Calculated properties

| formula | case | method | remark | E_seg at the most stable site vs. the same site type in bulk TiSi2 (negative if bound) [eV] |
|---|---|---|---|---|
| interstitial B at the (101) twin boundary in C54 TiSi2 | 1.24 solute atoms per nm², with a the shortest axis and c the longest | DFT (r2SCAN) | not checked against measurements; the solute's site lies off the boundary plane | 0.22 |